With rev-vdW-DF2, we obtain for a neutral S vacancy in WMoSTe3 (space group P3m1) (24-atom cell) (remark: doubtful) a total spin moment per cell of 0.223 μB and a maximum atom-resolved spin moment of 0.073 μB.

Calculations on a neutral phosphorus monovacancy (site 1 of 2) in Al₄P₃Sb (space group Amm2, #38) (32-atom cell) with revPBE+D3(BJ) (remark: doubtful) yield a total spin moment per cell of 0.362 μB and a maximum atom-resolved spin moment of 0.065 μB.

With GGA-PBE, we obtain for a neutral arsenic monovacancy (site 1 of 7) in Ga₃Al₄As₇ (space group Cm, #8) (42-atom cell) (remark: doubtful: the moment doesn't fit the electron count, so bands are partly filled on this k-mesh) a total spin moment per cell of 0.683 μB and a maximum atom-resolved spin moment of 0.038 μB.

Calculations on a neutral N vacancy (next to 2 Si) in Sn3Si3N8 (space group P-6) (28-atom cell) with GGA-PBEsol (remark: doubtful) yield a total spin moment per cell of 0.333 μB and a maximum atom-resolved spin moment of 0.018 μB.

With GGA-PBE, we obtain for In substituting for Hg (site 2 of 2) in Cd3Hg2ZnTe6 (space group P3m1) (25% In) (remark: doubtful) a total spin moment per cell of 0.198 μB and a maximum atom-resolved spin moment of 0.049 μB.

Calculations on a substitutional tin impurity at the indium site (next to 1 In and 3 S) in In₃GaSe₂S₂ (space group P3m1, #156) (1 in 12) with PBEsol+D3 (remark: doubtful: the moment doesn't fit the electron count, so bands are partly filled on this k-mesh) yield a total spin moment per cell of 0.627 μB and a maximum atom-resolved spin moment of 0.111 μB.

With GGA-PBE, we obtain for a neutral indium monovacancy in β-InSe (32-atom cell) (remark: doubtful) a total spin moment per cell of 0.355 μB and a maximum atom-resolved spin moment of 0.019 μB.

Calculations on a neutral nitrogen monovacancy (site 3 of 8) in GeSi₂N₄ (space group Pm, #6) (28-atom cell) with LDA (remark: doubtful) yield a total spin moment per cell of 0.115 μB and a maximum atom-resolved spin moment of 0.012 μB.

With r²SCAN, we obtain for a neutral strontium monovacancy in cubic SrTiO₃ (35-atom cell) a total spin moment per cell of 2 μB and a maximum atom-resolved spin moment of 0.112 μB.

Calculations on a neutral In vacancy in YSc2InN4 (space group C2/m) (32-atom cell) with optB88-vdW (remark: doubtful: the moment doesn't fit the electron count, so bands are partly filled on this k-mesh) yield a total spin moment per cell of 0.868 μB and a maximum atom-resolved spin moment of 0.146 μB.

Calculations on a substitutional antimony impurity at the zinc site in MgCd₂ZnS₄ (space group P3m1, #156) (1 in 4) with GGA-PBEsol (remark: doubtful: the moment doesn't fit the electron count, so bands are partly filled on this k-mesh) yield a total spin moment per cell of 0.890 μB and a maximum atom-resolved spin moment of 0.226 μB.

Calculations on a substitutional yttrium impurity at the strontium site (site 1 of 2) in Ba₂Sr₂MoRuO₈ (space group C2, #5) (1 in 6) with GGA-PBE yield a total spin moment per cell of 1 μB.

Calculations on F substituting for O in MnO (space group R-3m) (under +4.5% of biaxial strain in the (0001) plane, 1 in 16) with GGA-PBE (remark: doubtful) yield a total spin moment per cell of 0.000 μB and a maximum atom-resolved spin moment of 4.074 μB.

With AM05, we obtain for a neutral cadmium monovacancy in CdZnO₂ (space group P3m1, #156) (36-atom cell) a total spin moment per cell of 1.924 μB and a maximum atom-resolved spin moment of 0.341 μB.

Calculations on a substitutional nitrogen impurity at the oxygen site (site 1 of 2) in SnSiO₄ (space group C222₁, #20) (1 in 16) with WC yield a total spin moment per cell of 1 μB and a maximum atom-resolved spin moment of 0.758 μB.

With WC, we obtain for a neutral Fe vacancy in Fe2Se3O9 (space group P63/m) (28-atom cell) (remark: not the ground state) a total spin moment per cell of 10 μB and a maximum atom-resolved spin moment of 3.847 μB.